Computed values

We ran HSE on BaCa2Mg6Sb6 (P-31m) (remark: doubtful: it includes the strain energy of another functional's geometry) and found that its E$_{mix}$ (ref. CaMg$_{2}$Sb$_{2}$ and BaMg$_{2}$Sb$_{2}$, both P$\bar{3}$m1) is 15.13 meV per atom.